DFT results

rMS-RPBEl run on Y2Pt3Pd3 (Pmmm), under biaxial strain of +3% in the (001) plane finished: near-Fermi-level density of states (DOS, window half-width ≈ 0.2 eV) = 0.747 states/eV per atom, strain-induced change in total energy = 16.55 meV per atom, ⟨σ_∥⟩ (tension positive) = 4.696 GPa
DFT-PBEsol run on Al3Cu3SeS5 (P31m) finished: electron effective mass m* = 0.29 m₀
DFT-HSE06 run on RhCu5 (R32) finished: E_f = 0.02 eV/atom
DFT-PBEsol run on Ti2SnO (P63/mmc) finished: E_f = -1.44 eV/atom